DFT results

At the PBEsol level, PdIn4 [I41/a] shows a volumetric mass density of 8.300 g cm⁻³, a ⟨dNN⟩ of 2.755 Å, an a-axis length of 6.068 Å, a lattice constant c of 12.30 Å and an average nearest-neighbor distance at the 8-coordinate Pd site of 2.759 Å.

According to rVV10, trigonal VSn₄Te₁₀ [P-3m1] has a volumetric mass density of 6.291 g cm⁻³, a ⟨dNN⟩ of 3.020 Å, an a-axis length of 4.280 Å, a lattice constant c of 29.98 Å and an average nearest-neighbor distance at the 3-coordinate Te site of 3.025 Å.

At the r2SCAN level, tetragonal Ba₄Mg₈SnBiAs₆ [I-42m] shows a volumetric mass density of 4.751 g cm⁻³, a ⟨dNN⟩ of 2.897 Å, an a-axis length of 7.274 Å, a lattice constant c of 20.10 Å and a mean first-shell distance at the Mg site of 2.809 Å.

At the r2SCAN+rVV10 level, rhombohedral Sn₂AlTaO₆ [R-3] shows a volumetric mass density of 5.918 g cm⁻³, a ⟨dNN⟩ of 1.959 Å, an a-axis length of 5.051 Å, a lattice constant c of 41.26 Å and an average nearest-neighbor distance at the 3-coordinate Sn site of 2.138 Å.

According to PBEsol, tetragonal BaLuFe₄O₇ [I-4] has a volumetric mass density of 6.292 g cm⁻³, a ⟨dNN⟩ of 2.012 Å, an a-axis length of 6.163 Å, a lattice constant c of 9.000 Å and an average nearest-neighbor distance at the 6-coordinate Lu site of 2.189 Å.

According to r2SCAN, K3MnCl5 [I4/mcm] has a volumetric mass density of 2.285 g cm⁻³, a ⟨dNN⟩ of 2.721 Å, an a-axis length of 8.419 Å, a lattice constant c of 14.33 Å and a mean first-shell distance at the K site of 3.357 Å.

According to r2SCAN+D3(BJ), monoclinic NbSn₂PtSe₈ [P2/m] has a volumetric mass density of 6.480 g cm⁻³, a ⟨dNN⟩ of 2.581 Å, an a-axis length of 6.017 Å, a b-axis length of 7.446 Å, a lattice constant c of 6.619 Å and a conventional-cell β of 90.28 degrees.

According to PBEsol, tetragonal Mn₅Fe₄Rh [P4/mmm] has a volumetric mass density of 8.939 g cm⁻³, a ⟨dNN⟩ of 2.422 Å, an a-axis length of 2.809 Å, a lattice constant c of 14.15 Å and an average nearest-neighbor distance at the 14-coordinate Rh site of 2.691 Å.